NaHg2AlTe4 (I-42m, tetragonal) was studied in r2SCAN+rVV10, where its net spin moment equals 0.00 μB/atom. Pd7InBi13 (R3, rhombohedral) was studied in DFT-r2SCAN, where its bulk modulus equals 81 GPa. Within DFT-r2SCAN, the (11-1) surface of Hf2Sn (C2/m) is found to have an E_surf of 1.61 J/m². Within DFT-r2SCAN, Sr6Ce2O9 (C2/m, monoclinic) (elements: metals) is found to have a lowest energy change on exchanging the positions of two dissimilar atoms of 0.07 eV. Li3Pr3W2O12 (Ia-3d) was studied in DFT-r2SCAN, where its volume equals 12.4 Å3/atom. (H3O)8HgSn3Cl24·32H2O (P-1, triclinic) was studied in DFT-HSE06, where its computed VBM–CBM gap equals 1.43 eV. Mn5Ga12 (Amm2, orthorhombic) was studied in DFT-r2SCAN, where its enthalpy of formation equals -0.07 eV per atom. Within DFT-HSE06, tristrontium tellurate (P21/c, monoclinic) is found to have a computed VBM–CBM gap of 5.23 eV. NaTa11B4Bi2 (Pmmm, orthorhombic) was studied in DFT-r2SCAN, where its mass density equals 13.85 g/cm3, its atomization energy per atom equals 6.94 eV per atom and its total DOS at the Fermi energy equals 0.394 per eV per atom. Rb8Al8O15(O2) (P1, triclinic) was studied in DFT-r2SCAN, where its enthalpy of formation equals -2.67 eV per atom. cobalt sesquioxide (I41/amd, tetragonal) was studied in r2SCAN+U, where its shear elastic modulus equals 77 GPa and its Young's modulus E equals 201 GPa. Within r2SCAN+U, LiCuO2 (P-1, triclinic) is found to have a net spin moment of 0.00 μB/atom. Within DFT-HSE06, AgAu2Sc6Ga3O15 (Cmc21, orthorhombic) is found to have a computed VBM–CBM gap of 3.13 eV. Sr3AlO4F (Pnma) was studied in G₀W₀@r2SCAN, where its computed E_g (G0W0) equals 7.07 eV. The (010) surface of Sc2Hf3Ge4 (Pnma) was studied in DFT-r2SCAN, where its work function equals 4.81 eV. The (11-1) surface plane of BeSb2 (C2/c, monoclinic) was studied in r2SCAN+rVV10, where its E_vac − E_VBM equals 4.61 eV. TiV4O12 (P213, cubic) was studied in r2SCAN+U, where its shear elastic modulus equals 35 GPa and its Young's modulus E equals 89 GPa. LiMgSbO4 (I-4, tetragonal) was studied in DFT-r2SCAN, where its shear elastic modulus equals 60 GPa and its Young's modulus E equals 153 GPa. Within DFT-r2SCAN, the (011) surface of GaAl3O6 (Pna21) (remark: may be polar) is found to have an E_surf of 1.52 J/m². Within DFT-r2SCAN, Ca3Sn2O7 (Pnma, orthorhombic) is found to have a net spin moment of 0.00 μB/atom. silver nickel oxide (Cm, monoclinic) was studied in DFT-r2SCAN, where its mass density equals 6.78 g/cm3, its decomposition energy ΔE_d (compound minus competing phases) equals 90 meV per atom, its atomization energy per atom equals 4.02 eV per atom and its total DOS at the Fermi energy equals 0.31 per eV per atom. Na3TlLa4Se8 (R-3m, rhombohedral) was studied in an optimally tuned hybrid with spin-orbit coupling, where its computed VBM–CBM gap equals 2.20 eV. The (0001) surface plane of PdCu47Ge6 (P-6, hexagonal) was studied in DFT-r2SCAN, where its E_surf equals 1.19 J/m². Within DFT-r2SCAN, the (211) surface plane of Rh2Bi (Fm-3m, cubic) is found to have a work function of 4.11 eV.